We ran DFT (PBEsol) on ordered In₀.₂₅Ga₀.₅Al₀.₂₅Sb in R3m, #160 and found that its mean atomic volume is 30.2 Å3/atom. We ran hybrid DFT (HSE06) on SrSn5Te6 in C2/m and found that its calculated Eg is 0.65 eV. When Rh₆ZrSc in P4/mmm, #123 is calculated with optB86b-vdW (remark: doubtful: it includes the strain energy of another functional's geometry), the enthalpy of formation is -0.66 eV/atom. We ran DFT (r2SCAN) on ScVO4 in P2/c and found that its shortest bond length from Sc to its first coordination sphere is 2.088 angstrom and its longest Sc–neighbour distance in the first coordination sphere is 2.396 angstrom.